DFT results

Formula	Case	Functional	Remark	Activation barrier (from the adsorbed state) [eV]	Transition-state energy (relative to the separated reactants) [eV]	Reaction energy (from the separated reactants to the adsorbed products) [eV]	Reaction energy (from the separated reactants to the separated products) [eV]	Desorption energy of the gaseous product [eV]
bare TiN(100) slab	reaction C6H4N3* + H2 → benzotriazole + H* at a full inhibitor layer of benzotriazole (bound by benzotriazole → C6H4N3* + ½ H2; 5.0 per nm²), 1.78 nm² cell	optB88-vdW//r²SCAN+rVV10	r2SCAN+rVV10 missed its lab check on layers' densities and losses	0.57	0.43	-0.06	1.94	2.01